Simulation summary

Q: What does Boltzmann transport at a constant relaxation time (r²SCAN's bands fitted to HSE06's, with spin-orbit coupling) give for cubic RhBiTe (P2₁3, no. 198) (temperature: 600, bands: hse06, doping: 20)?
A: The n-type Seebeck coefficient S (CRTA, n = 10²⁰ cm⁻³, T = 600 K) is -259 uV/K, the inertial (conductivity) effective mass at 600 K with 10²⁰ electrons/cm³ is 0.92 m₀, the Nv*K* for electrons (n = 10²⁰ cm⁻³, T = 600 K) is 2.9, the peak thermoelectric power factor (PF) for electrons at 600 K with a constant relaxation time of 10 fs is 47.5 μW/(cm K²), the maximum n-type power factor along the best axis at 600 K (τ = 10 fs) is 47.5 μW/(cm K²) and the n-type power factor anisotropy at 600 K (best-axis peak over worst-axis value at the same doping) is 1.0.

Task: estimate the r2SCAN result for tetragonal Ca₅GeSi₂ (102) (I4/mcm, no. 140).
Answer: specific surface energy 0.8 J/m^2

Task: estimate the r²SCAN+rVV10 result for NaTaN2 (Fd-3m).
Answer: rigidity modulus 145 GPa and Young's modulus of elasticity 345 GPa

Task: estimate the r2SCAN result for the (101̄1) face of hexagonal chromium dinitride (CrN₂) (P6₃/mmc, no. 194) (nonmagnetic calculation).
Answer: specific surface energy 2.7 J/m^2

Task: estimate the r2SCAN result for triclinic Nb₂Sb₄O₁₁ (P1̄, no. 2).
Answer: heat of formation -2.0 eV/atom

Task: estimate the vdW-DF3-opt2 result for rhombohedral GaGeSe (R3̄m, no. 166).
Answer: V/N 25 Å³/atom

Q: What does Boltzmann equation in the hybrid HSE06 give for NaScGe2O6 (C2/c)?
A: The fractional contribution of the wave-like channel to κph at T = 300 K (BTE, HSE06 force constants) is 19.00 %, the max/min LTC anisotropy at 300 K (DFT-HSE06 + BTE) is 1.72, the lattice thermal conductivity along the least conductive direction at 300 K (BTE, HSE06) is 2.45 W/(m K), the HSE06 mean relative line width of the phonon modes at 300 K from the Peierls-Boltzmann equation is 3.40 % and the average lattice thermal conductivity at 300 K (HSE06) is 3.15 W/(m K).

Task: estimate the r²SCAN+U result for orthorhombic VMnCuO₄ (Cmcm, no. 63).
Answer: compression modulus 122 GPa

Q: What does r2SCAN give for tetragonal MnCaSb₂ (103) (P4/nmm, no. 129)?
A: The specific surface energy is 0.6 J/m^2.

Task: estimate the r2SCAN result for tetragonal GaCu₂BS₄ (I4̄2m, no. 121).
Answer: heat of formation -0.5 eV/atom

Q: What does r2SCAN give for V5Se4 (C2/m)?
A: The maximum magnetic moment on an individual atom is 2.17 Bohr magnetons, the μ_0M_s is 0.00 T and the Fermi-level spin polarization magnitude is 0.00 %.

Q: What does r²SCAN+rVV10 give for trigonal Ga₂Mg₂S₅ (P3̄m1, no. 164)?
A: The compression modulus is 47 GPa.

Q: What does r2SCAN give for the (321) surface of A15 V3Au (Pm-3n)?
A: The specific surface energy is 2.4 J/m^2.

Q: What does r²SCAN+rVV10 give for orthorhombic Ag₂RbAsS₄ (I222, no. 23)?
A: The V/N is 24 Å³/atom.

Q: What does r2SCAN give for the (100) surface of Cu2InAlSe2S2 (P1)?
A: The specific surface energy is 0.5 J/m^2.

Q: What does r²SCANh give for LaGaTe2 (R-3m)?
A: The calculated bandgap energy is 1.1 eV.